When VZr2Ba3O9 (space group C2/m, #12) (T = 300 K) is calculated with r²SCAN+U, the a-axis phonon thermal conductivity κ_ph is 5.3 W m⁻¹ K⁻¹, the b-axis lattice thermal conductivity is 4.7 W m⁻¹ K⁻¹ and the c-axis phonon thermal conductivity k_ph is 5.0 W m⁻¹ K⁻¹.

We ran DFT (r2SCAN) on SrY2Si3O10 (space group P-1) (at 300 K) and found that its phonon thermal conductivity is 3.1 W m⁻¹ K⁻¹, its monoisotopic lattice thermal conductivity is 3.1 W m⁻¹ K⁻¹, its κ_L at 100 nm grain size is 2.4 W m⁻¹ K⁻¹, its phonon thermal diffusivity D_ph is 1.4 mm²/s, its volumetric heat capacity at constant volume is 2.22 MJ/(m³ K) and its heat-capacity-weighted mean anharmonic linewidth relative to frequency (%) is 1.9.

When Y3CuGeSe7 (space group P63) (at 600 K) is calculated with DFT (r2SCAN), the phonon thermal conductivity is 0.80 W m⁻¹ K⁻¹, the monoisotopic lattice thermal conductivity is 0.81 W m⁻¹ K⁻¹, the κ_L at 100 nm grain size is 0.72 W m⁻¹ K⁻¹, the phonon thermal diffusivity D_ph is 0.46 mm²/s, the volumetric heat capacity at constant volume is 1.74 MJ/(m³ K) and the heat-capacity-weighted mean anharmonic linewidth relative to frequency (%) is 5.6.

When CrBeDy3S7 (space group P63, #173) (T = 300 K) is calculated with DFT (r2SCAN), the phonon thermal conductivity is 2.1 W m⁻¹ K⁻¹, the monoisotopic lattice thermal conductivity is 2.1 W m⁻¹ K⁻¹, the κ_L at 100 nm grain size is 1.4 W m⁻¹ K⁻¹, the phonon thermal diffusivity D_ph is 1.1 mm²/s, the volumetric heat capacity at constant volume is 1.85 MJ/(m³ K) and the heat-capacity-weighted mean anharmonic linewidth relative to frequency (%) is 1.7.